Tb-Co-Al compound Tb2Co2Al (#71), (112)-oriented surface; r2SCAN; WF: 3.57 eV